First-principles data

formula & symmetry & system & theory & Seebeck coefficient S at T = 600 K and doping concentration 1e+18 cm⁻³ [μV K⁻¹] & Seebeck coefficient S at T = 600 K and doping concentration 1e+19 cm⁻³ [μV K⁻¹] & Seebeck coefficient S at T = 600 K and doping concentration 1e+20 cm⁻³ [μV K⁻¹] & Seebeck coefficient S at T = 600 K and doping concentration 1e+21 cm⁻³ [μV K⁻¹] \\
\hline
Ca$_2$GaGeN & P2$_1$/m & conduction electrons & HSE06+SOC & 25 & -405 & -249 & -83 \\